According to DFT-r2SCAN, Zr6V5BiC2 (Cm) (close pair) has a shortest Bi–Bi distance of 3.175 angstrom.